ordered In0.5Al0.5GaO3 (space group R3) by MACE-MPA-0 (machine-learned potential) -> volume 10.3 Å³/atom